Computed values

Crystal	Theory	Remark	Result
film of CoSn₂(101) on In₆WO₁₂(12-3-1)	r2SCAN+rVV10 with HSE06 band edges	this method failed a lab check: a barrier's change between two metals on one substrate	electron barrier 0.46 eV; hole barrier 3.26 eV
TaN(11-20) [P-6m2] on a B(10-11) substrate	r2SCAN+rVV10	-	shortest distance across 1.49 Å; interface dipole 0.17 eV